Computed values

At the PBEsol level, orthorhombic Mo2O5 (Cmmm) shows a volume of 12.9 Å3/atom.
According to r2SCAN, KCu6Sn2 (P4/mmm) has a net spin moment of 0.00 μB/atom.
At the r2SCAN+rVV10 level, Tl2PbSiTe4 (I-42m) shows a net spin moment of 0.00 μB/atom.
At the r2SCAN+U level, rhombohedral LuBi2InO6 (R3) shows an E_f of -2.12 eV atom⁻¹.
At the r2SCAN level, monoclinic BeHPO4·H2O (Cc) shows a mass density of 2.26 g/cm3, a decomposition energy (negative if stable) of 10 meV per atom and a cohesion energy of 4.76 eV atom⁻¹.
At the r2SCAN+U level, hexagonal CsCoCl3 (P63/mmc) shows a max. AM spin splitting of 0.05 eV and an E(lowest non-altermagnetic order) − E(lowest altermagnetic order) of -0.2 meV per magnetic atom.
According to r2SCAN linear response, Na2MnIrO6 (R3) (transition: Néel) has a linear-response Curie–Weiss temperature ΘCW of -617 K and a width of the magnon spectrum calculated by linear response of 104 meV.
According to r2SCAN+rVV10, Na2PdBr6 (R-3) has a volume of 27.0 Å3/atom.